Calculated properties

1. amorphous SiO2 surface bearing 4.1 OH groups per nm², tetrakis(dimethylamido)hafnium adsorbed on a full inhibitor layer of octylphosphonic acid (bound by OctPO3H2 + OH* → PC8H18O3* + H2O; 4.1 per nm²), less one molecule per cell,, in-plane cell area 1.45 nm²: transition-state theory on r2SCAN+rVV10 (remark: not checked against measurements; one patch of a glass that a learned potential made; the reference layer relaxed to a lower form; the slab has a lower form; with estimated vibrations) Arrhenius activation energy of molecular desorption (250 °C) 0.74 eV, log10 of the prefactor of molecular desorption in s⁻¹ (250 °C) 19.1, log10 of the rate constant of molecular desorption in s⁻¹ (150 °C) 10.3, log10 of the rate constant of molecular desorption in s⁻¹ (250 °C) 12.0
2. amino-functionalized HfO2(001) (monoclinic phase, μ-NH2 coverage 3.8/nm², μ-OH coverage 3.8/nm²), tricarbonyl(trimethylenemethane)ruthenium adsorbed, in-plane cell area 1.06 nm²: transition-state theory on r2SCAN+rVV10 (remark: not checked against measurements; a lower, reacted state exists; the slab has a lower form) Arrhenius activation energy of molecular desorption (250 °C) 0.57 eV, log10 of the prefactor of molecular desorption in s⁻¹ (250 °C) 17.3, log10 of the rate constant of molecular desorption in s⁻¹ (150 °C) 10.5, log10 of the rate constant of molecular desorption in s⁻¹ (250 °C) 11.8, log10 of the rate constant of molecular desorption in s⁻¹ (350 °C) 12.7
3. bare (0001) face of ruthenium, tetrakis(dimethylamido)hafnium adsorbed on a full inhibitor layer of p-toluidine (bound by toluidine → C7H8N* + ½ H2; 1.9 per nm²), in-plane cell area 1.57 nm²: transition-state theory on optB88-vdW//r2SCAN+rVV10 (remark: not checked against measurements; with estimated vibrations) Arrhenius activation energy of molecular desorption (250 °C) 0.90 eV, log10 of the rate constant of molecular desorption in s⁻¹ (150 °C) 8.3, log10 of the rate constant of molecular desorption in s⁻¹ (250 °C) 10.4, log10 of the rate constant of molecular desorption in s⁻¹ (350 °C) 11.8
4. bare (110) face of tungsten, Mo(CO)6 adsorbed on a full inhibitor layer of aniline (bound by aniline → C6H6N* + ½ H2; 2.7 per nm²), in-plane cell area 1.48 nm²: transition-state theory on rev-vdW-DF2//r2SCAN+rVV10 (remark: not checked against measurements; with estimated vibrations) Arrhenius activation energy of molecular desorption (250 °C) 0.38 eV, log10 of the rate constant of molecular desorption in s⁻¹ (150 °C) 11.8, log10 of the rate constant of molecular desorption in s⁻¹ (250 °C) 12.7
5. clean TiN(100), MoCl5 adsorbed on a full inhibitor layer of 1,2-ethanedithiol (bound by ethanedithiol → C2H5S2* + ½ H2; 3.4 per nm²), less one molecule per cell,, in-plane cell area 1.78 nm²: transition-state theory on optB88-vdW//r2SCAN+rVV10 (remark: not checked against measurements; the reference layer relaxed to a lower form; with estimated vibrations) Arrhenius activation energy of molecular desorption (400 °C) 3.42 eV, log10 of the rate constant of molecular desorption in s⁻¹ (250 °C) -13.7, log10 of the rate constant of molecular desorption in s⁻¹ (400 °C) -6.3, log10 of the rate constant of molecular desorption in s⁻¹ (550 °C) -1.7
6. amorphous Si3N4 with surface densities of 4.3 NH2 and 4.3 NH per nm², tetrakis(dimethylamido)hafnium adsorbed on a full inhibitor layer of 1,2-ethanedithiol (bound by ethanedithiol + NH2* → C2H5S2* + NH3; 3.4 per nm²), in-plane cell area 1.16 nm²: transition-state theory on r2SCAN+rVV10 (remark: not checked against measurements; one patch of a glass that a learned potential made; the reference layer relaxed to a lower form; the slab has a lower form; with estimated vibrations) Arrhenius activation energy of molecular desorption (250 °C) 0.79 eV, log10 of the prefactor of molecular desorption in s⁻¹ (250 °C) 20.0, log10 of the rate constant of molecular desorption in s⁻¹ (150 °C) 10.5, log10 of the rate constant of molecular desorption in s⁻¹ (250 °C) 12.3
7. bare (110) face of molybdenum, dicarbonyl(methylcyclopentadienyl)(nitrosyl)molybdenum adsorbed on a full inhibitor layer of aniline (bound by aniline → C6H6N* + ½ H2; 2.6 per nm²), in-plane cell area 1.54 nm²: transition-state theory on rev-vdW-DF2//r2SCAN+rVV10 (remark: not checked against measurements; with estimated vibrations) Arrhenius activation energy of molecular desorption (250 °C) 0.51 eV, log10 of the rate constant of molecular desorption in s⁻¹ (150 °C) 11.9, log10 of the rate constant of molecular desorption in s⁻¹ (250 °C) 13.0
8. bare amorphous Al2O3 surface, HfCl4 adsorbed on a full inhibitor layer of aniline (bound by aniline → C6H6N* + H*; 2.7 per nm²), less one molecule per cell,, in-plane cell area 1.11 nm²: transition-state theory on r2SCAN+rVV10 (remark: not checked against measurements; one patch of a glass that a learned potential made; with estimated vibrations) Arrhenius activation energy of molecular desorption (250 °C) 1.75 eV, log10 of the prefactor of molecular desorption in s⁻¹ (250 °C) 18.0, log10 of the rate constant of molecular desorption in s⁻¹ (150 °C) -2.8, log10 of the rate constant of molecular desorption in s⁻¹ (250 °C) 1.2, log10 of the rate constant of molecular desorption in s⁻¹ (350 °C) 3.9